DFT results

ordered MoS1.5Se0.5 (space group P3m1, #156), neutral molybdenum on the sulfur site (MoS) (site 3 of 3), 24-atom cell by DFT (PBEsol) -> calculated gap between filled and empty levels 0.000 eV
ordered In0.25Ga0.75S (space group P3m1, #156), chlorine-on-sulfur substitution (ClS) (site 1 of 4), 6.25% Cl by PBE+D3(BJ) -> lattice constant a 3.672 Å, lattice constant c 15.55 Å, mean distance from the doped site to its 3 nearest neighbours 2.598 Å, change in volume per atom 0.602 %
pyrite-type palladium diantimonide, (001) surface, 9.7 Å film by DFT (PBE) -> work function 4.2 eV
HfTh3Pd12 (space group P-3m1, #164) by DFT (r2SCAN) -> lattice constant a 5.816 Å, lattice constant c 9.716 Å
8H-carborundum, boron-on-carbon substitution (BC) (site 3 of 4), 12.5% B by DFT (PBEsol) (remark: doubtful) -> net spin moment of the cell 0.117 μB, largest spin moment on one atom 0.043 μB
TlInP2 (space group R3m, #160) by SevenNet-l3i5 (machine-learned potential) (remark: without LO-TO splitting) -> highest zone-center phonon 315 cm⁻¹
BaCd2P2 (space group P-3m1, #164), (10-11) surface, 10.3 Å film by DFT (r2SCAN) -> mean distance to the nearest neighbour 2.742 Å, distance between the film's outermost nuclei 7.787 Å, shortest distance between two atoms 2.575 Å
BiSb3SeTe5 (space group Cm), neutral Se-on-Te antisite (site 4 of 5), 30-atom cell by HSE06@PBE -> calculated widest gap near the Fermi level 0.646 eV, calculated gap between filled and empty levels 0.646 eV
L12 TiZn3 (space group Pm-3m, #221), (111) surface, 8.9 Å film by optB86b-vdW -> work function 4.2 eV
corundum-type dititanium trioxide, (0001) surface, 7.0 Å film by revPBE -> work function 2.9 eV; vs experimental value: Ti2O3 (R-3c): work function = 3.9 eV (single crystal, (10-12) face, UHV cleaved)
ferroelectric lithium metatantalate by DFT (PBE) -> lattice constant a 5.192 Å, lattice constant c 13.92 Å, density 7.232 g/cm³, mean distance to the nearest neighbour 1.952 Å, shortest distance between two atoms 1.923 Å; vs experimental value: a = 5.159, c = 13.76 Å (rhombohedral), density = 7.45 g/cm³ (trigonal, single crystal, 298 K)
cinnabar CdTe (space group P3121), (10-10) surface, 17.0 Å film by PET-OMat-S (machine-learned potential) -> surface energy 0.3 J/m²